DFT results

crystal & symmetry & method & remark & ΔE$_{mix}$ vs. R3m CdS and R3m HgS [meV/atom] \\
\hline
Cd$_{5}$Hg$_{7}$S$_{12}$ & Pm, monoclinic & r²SCAN & doubtful: it includes the strain energy of another functional's geometry & 3.634 \\
Cd$_{3}$HgS$_{4}$ & Pm, monoclinic & MS0 & doubtful: it includes the strain energy of another functional's geometry & 1.255 \\